gaseous AlMe2(PH3) (name: dimethyl(phosphine)aluminium) was studied in ωB97M-V//ωB97X-D3(BJ), where its root-mean-square radius of the orbital occupied by the excess electron in the dissociated anion equals 2.3 Å.